HSE06 + transition-state theory with a kT/h prefactor run on silicon dangling bond with two Si neighbors and one O neighbor, near the interface between Si(001) and HfSiO4, 0.7 Å into the Si from interface 1, the upper (001) face of Si against HfSiO4, total charge 0, reaction: Si• + HF → Si-F + H (remark: one path at one site in one model; the released atom ends up bonded, not free; not checked against measurements) finished: log10 of the zero-point-corrected forward rate per second (at 125 °C) = 2.1, log10 of the zero-point-corrected forward rate per second (at 400 °C) = 6.7, log10 of the zero-point-corrected reverse rate per second (at 125 °C) = -9.2, log10 of the zero-point-corrected reverse rate per second (at 400 °C) = 0.1
DD-r²SCAN run on rutile SnO2 [P42/mnm], Co on Sn's site, net spin 1 μB at charge 0 and 2 μB at charge -1, in a metastable form at charge -1 (remark: a lower electronic state was found; from an extrapolated curve; such barriers missed their lab check, and real ones can be far lower) finished: classical capture barrier from the configuration-coordinate curves (electron capture at charge 0) = 0.31 eV
r²SCAN with a full core hole run on a-InZnO (In:Zn = 1:5), O atom (neighbours Zn at 1.96 Å (which has 4 O), Zn at 1.98 Å (4 O), Zn at 2.13 Å (4 O), In at 2.17 Å (5 O); 2.84 Å from the defect) at an O vacancy (charge 0; the missing O was bonded to 4 Zn; nearest metals Zn at 1.7 Å, Zn at 1.9 Å, Zn at 2.1 Å, Zn at 2.8 Å and Zn at 2.9 Å), 1 eV broadening, energy scale calibrated to ZnO's measured peak (remark: such values missed their lab check; a learned potential made the glass; it may ionize in a larger cell) finished: peak energy of the O K-edge absorption (5th of 5 peaks) = 547.2 eV
DFT-r2SCAN run on β-Si3N4, complex formed by a hafnium dopant on a silicon site and oxygen at an interstitial site (Hf_Si–O_i), net spin 1 μB at charge -1 and 0 μB at charge -2, in a metastable form at charge -1 (remark: one charge is never the lowest (negative U); such energies were too low in their lab check) finished: vertical emission energy if radiative (electron capture at charge -1) = 2.79 eV, vertical photoionization energy (hole release from charge -1) = 2.20 eV
DD-r²SCAN run on C-type Y2O3, complex formed by a calcium dopant on an yttrium site and a fluorine dopant on an oxygen site (CaY–FO), in its lowest form at each charge (remark: not checked against measurements) finished: transition level above valence band (0/-1) = 6.14 eV, pressure coefficient of the transition level's height above the valence band (0/-1) = 17 meV/GPa, pressure coefficient of the transition level's depth below the conduction band (0/-1) = 13 meV/GPa
DFT-r2SCAN run on BeO [P63mc, No. 186], mode I cleavage on (0001), wurtzite structure, with a stepped cut in a cell of 5.39 × 5.39 Å at 60° (remark: not checked against measurements; may depend on the slab's thickness) finished: relaxed work of separation (both faces together, for the lowest structure found in r2SCAN) = 4.38 J/m²
HSE06 on r²SCAN+rVV10 geometries run on polar orthorhombic ZrO2 (space group Pca2₁), (011) film at 0% biaxial strain, uniform polarization reversal with oxygen crossing the cation planes, through Pbcm (remark: not checked against measurements) finished: switching barrier = 165.3 meV per formula unit
DFT-r2SCAN run on TiSi [Pnma], P migration by the interstitial mechanism (remark: not checked against measurements) finished: migration barrier for diffusion along [010] (without zero-point energy) = 1.44 eV, migration barrier for diffusion along [010] (with zero-point energy) = 1.43 eV
r²SCAN + harmonic transition-state theory run on nitrogen vacancy near the interface of (0001)-oriented GaN with HfO2, 6.2 Å into the GaN from interface 2, the N face, (000-1), of GaN against HfO2, total charge +2, reaction: H in the N vacancy → the vacancy + H on a nearby anion (remark: one path at one site in one model; an end point may not be fully relaxed; a higher saddle may be missing; the products have a lower arrangement; only H's modes are counted; no tunnelling; not checked against measurements) finished: kinetic isotope effect on the reverse rate, hydrogen over deuterium (at 125 °C) = 4.7, kinetic isotope effect on the reverse rate, hydrogen over deuterium (at 400 °C) = 2.6
LAK on r²SCAN geometries run on amorphous 3:2:1 indium-gallium-zinc oxide, O atom (bonded to 1 In and 2 Ga; 1.73 Å from the defect) at an O vacancy holding one H (charge +1; as H on metal; the missing O was bonded to 1 In and 2 Ga; nearest metals Ga at 1.7 Å, Ga at 2.1 Å, In at 2.5 Å, Ga at 3.0 Å and Zn at 3.6 Å) (remark: such values missed their lab check; a learned potential made the glass) finished: quadrupole coupling C_Q of ¹⁷O = 6.44 MHz
r²SCAN on HSE06 geometries run on rutile GeO2 [P42/mnm, No. 136], iridium dopant on a germanium site (IrGe), charge +1, spin 1, about D2h symmetry, nucleus: O with 3 Ge at 1.88 to 1.90 Å, 3.92 Å from the atom with the most spin, mean of 8 alike (remark: in a test radical the isotropic part was over 25% off the all-electron value) finished: isotropic ¹⁷O hyperfine coupling a = -1.13 MHz, axial ¹⁷O hyperfine coupling b (A∥ = a + 2b) = -0.71 MHz
r²SCAN+rVV10 run on InF3(s) [R-3c], etch reaction InF3(s) + 3 Hacnac(g) → In(acnac)3(g) + 3 HF(g) (acnac = 4-iminopent-2-en-2-olate) finished: overall reaction energy per atom removed = 2.45 eV
optB86b-vdW on r²SCAN geometries run on Ta4N5 [I4/m, No. 87], hafnium hopping between interstitial positions (remark: not checked against measurements) finished: migration barrier (along [001]) = 5.59 eV, upper bound on the migration barrier (in all three dimensions) = 5.59 eV, solution energy at the highest saddle (against bulk Hf) = 4.64 eV
DFT-HSE06 run on O vacancy with 2 N in place of 2 O beside it near the interface of SiO2 on the polar faces of GaN, 0.7 Å into the amorphous SiO2 from interface 1, the Ga face, (0001), of GaN against SiO2 (remark: one site in one model; involves a charge at which two N have bonded as N2 or its anion; the defect moves or rebonds away from this site) finished: net spin moment (charge state +2) = 0.00 μB
r²SCAN+rVV10 run on SiF4 on an initially clean (110) surface of In0.5Ga0.5As, coverage 0.69 per nm², intact (remark: the alloy is an ordered stand-in) finished: shortest nonbonded distance from adsorbate F to surface In = 2.81 Å, largest change in Si-F bond length on adsorption = 0.015 Å
LAK on r²SCAN geometries run on a-InZnO (In:Zn = 5:1), O atom (bonded to 3 In and 1 Zn; 3.11 Å from the defect) at an O vacancy holding one H (charge +1; as H on metal; the missing O was bonded to 3 In; nearest metals In at 2.0 Å, In at 2.3 Å, In at 2.3 Å, Zn at 3.0 Å and In at 3.4 Å) (remark: such values missed their lab check; a learned potential made the glass; the sign means little, as η is near 1) finished: quadrupole coupling C_Q of ¹⁷O = -2.46 MHz
ωB97M-V/C-PCM//B3LYP-D4 run on the aqueous cleavage of the Ge-Ge bond of GeH2-Ge on an edge of a ten-atom cage cut from germanium and capped with H, as on a (100) face (a cluster model of germanium) by water, 3 further explicit waters, in pure water, direct path with no adduct (remark: this method missed its lab check; the change with temperature is unreliable; rough, as its top isn't a saddle; ωB97M-V's barriers for Ge and SiGe are far above those from measured etch rates) finished: log10 of the Eyring rate per bond in s⁻¹ (80 °C, in pure water) = -14.2, log10 of the Eyring rate per bond in s⁻¹ (160 °C, in pure water) = -10.6
DFT (LDA) run on Mg/Sb co-substituted rutile TiO2 (1 Mg and 2 Sb per 16 f.u., each replacing one Ti), lowest arrangement found, stress-free, space group Fmm2, the ideal rutile cell's axes a ≤ b (remark: the same calculation in r2SCAN+rVV10 missed its lab check; the rutile cell can't hold a distortion that may lower it; functionals disagree on whether it's polar; undoped rutile TiO2 comes out much too soft) finished: soft-mode frequency along a = 37 cm-1, soft-mode frequency along b = 37 cm-1, soft-mode frequency along c = 49 cm-1, soft-mode share of the ionic permittivity along a = 0.43, soft-mode share of the ionic permittivity along b = 0.43, soft-mode share of the ionic permittivity along c = 0.72
DD-PBE0 on HSE06 geometries run on monoclinic HfO2 [P21/c, No. 14], osmium dopant on a hafnium site (OsHf), charge -1, spin 1/2, about C1 symmetry, nucleus: O with 3 Hf at 2.07 to 2.12 Å, 2.69 Å from the atom with the most spin finished: isotropic ¹⁷O hyperfine coupling a = -33.5 MHz, axial ¹⁷O hyperfine coupling b (A∥ = a + 2b) = -7.23 MHz, quadrupole coupling eQVzz/h of ¹⁷O = 1.40 MHz, net spin on the atom (in its Voronoi cell) = 0.052 electrons
TASK on r²SCAN+rVV10 geometries run on a shorted capacitor of polar (Pca21) Hf0.5Zr0.5O2 (001) between Mo(110) electrodes, 8 cation planes thick, ordered alloy, bcc Mo strained to fit the film, abrupt single-domain model, polarization counted from cubic fluorite, with Nb in place of all the outermost cations and 1/2 O added for each outermost cation at its top interface, polarized away from the top interface (remark: not checked against measurements) finished: shift of the top interface's electron barrier from the stoichiometric interface's = 0.59 eV
a mean-field microkinetic model on r²SCAN+rVV10//rev-vdW-DF2 (worse than guessing on published processes) run on thermal ALD of W on W(110) from WOF4, then CH3CH(CH3)OH, doses: 10 Pa for 2 s then 100 Pa for 10 s, with 5 s purges (remark: this model missed its lab check; saturation is unsure, as dense layers rebuild the surface; no growth of W; that may be false, as this functional puts deposition too far uphill; the outcome rests on a by-product's vapour pressure, which is very unsure) finished: net W growth per cycle (200 °C) = 0.00 atoms/nm²
DFT-PBEsol run on individual Sn atom on the (100) surface of Ta (remark: the same calculation in r2SCAN+rVV10 missed its lab check on barriers) finished: hopping diffusion barrier in the easiest direction = 1.658 eV, barrier for exchange with a surface atom = 2.104 eV
one-shot HSE06 on r²SCAN+rVV10 orbitals and geometries run on freestanding (01-12)-oriented α-Al2O3 (corundum structure, R-3c) film 8 cation layers thick, indexed on a 4.8 × 4.8 × 13.0 Å cell, with 1 × (O replaced by 2 Cl) on each face per 24 Å² cell (remark: not checked against measurements) finished: surface energy (mean of both faces, relative to the crystal and free HCl and H2O at 0 K) = 1.30 J/m2, energy relative to the bulk α (corundum, R-3c) phase and free HCl and H2O at 0 K = 246.9 meV per cation, energy change from the bare film (per O replaced by 2 Cl, taking up HCl and giving off H2O, negative if favorable) = -0.758 eV, change in ionisation energy from the bare film (from the bulk band edge, mean of both faces) = 1.82 eV
DFT-r2SCAN run on NbN [P-6m2, No. 187], palladium dopant on a nitrogen site (PdN), rich limits set by the pure elements or spontaneous vacancies, ignoring other compounds (remark: not checked against measurements) finished: solution energy (Nb-rich, Pd from bulk Pd) = 6.67 eV, solution energy (N-rich, Pd from bulk Pd) = 9.33 eV